DFT results

Crystal, Space group, Case, Method, Magnetic moment of Fe [μB]
AlCTi2, P6_3/mmc, Fe atom occupying a Ti lattice site, PBEsol on r²SCAN geometries, 1.06